First-principles data

Compound	Symmetry	Method	Average v_F [10⁵ m/s]	ΔE (vs. P213 phase) [meV atom⁻¹]
RuSi (ruthenium monosilicide)	#225	DFT (PBEsol)	3.652	693.1